Calculated properties

r2SCAN predicts that AgGaSO5 (C2/c) has a lowest zone-center optical phonon frequency (negative if imaginary) of 40.61 cm⁻¹, a direction-averaged optical dielectric constant of 3.340 and a direction-averaged n(0) of 1.827.
vdW-DF2 predicts that Sn2Ge4SiC (Fmm2) (under uniaxial strain of +1.6% in the [001] direction) has a DOS within ~0.2 eV of E_F of 0.114 states/eV per atom, an E_strained − E_unstrained of 1.232 meV/atom and an applied uniaxial stress (σ > 0 for tension) of 1.074 GPa.
MACE-MPA-0 (machine-learned potential) gives Ta2Ag (P4/nmm) a formation energy of 0.1 eV/atom.
MACE-MPA-0 (machine-learned potential) gives Rh3In4 (R-3m) an atomic volume of 19 Å³/atom.
PET-OMat-S (machine-learned potential) predicts that La3Y3InGa2Ge3 (C2) (biaxially strained by -1.5% in the (001) plane) has an E_strained − E_unstrained of 4.830 meV/atom and a mean in-plane stress σ_∥ (positive = tensile) of -2.028 GPa.
r2SCAN predicts that TiCuGe (P4/nmm) has a DOS within ~0.2 eV of E_F of 0.452 states/eV per atom, a polarization-averaged intraband plasma energy of 4.303 eV, a basal-plane Drude plasma energy ħω_p of 4.247 eV, a Drude plasma frequency for light polarized along c of 4.415 eV, a direction-averaged ρλ of 13.17 10⁻¹⁶ Ω m² and an ab-plane ρ × λ of 13.93 10⁻¹⁶ Ω m².
PET-OMat-S (machine-learned potential) predicts that Nb2WMo2 (I4/mmm) has a G_Hill of 76.26 GPa, a polycrystalline Young's modulus (Hill) of 205.6 GPa, an elastic stiffness coefficient c11 of 370.9 GPa, an elastic stiffness coefficient c12 of 155.9 GPa, an elastic stiffness coefficient c13 of 154.2 GPa and an elastic stiffness coefficient c33 of 360.2 GPa.
HSE06+D3(BJ) predicts that SnCl3Br (Pmn21) has a calculated band-gap energy of 4.2 eV.